Compound; Case; Method; Remark; Transition level above valence band of amorphous ZrO2 (+2/+1) [eV]
O interstitial near the amorphous ZrO₂/amorphous Al₂O₃ interface; z = 2.6 Å into a-Al₂O₃ (z = 0 at interface 2), bonding neighbors: q = +2, 2 Al + 1 O, and q = -2, 3 Al; TASK; "one site in one model; a metastable level in HSE06; the glass itself may hold the carrier; the same calculation in HSE06 missed its lab check"; 0.83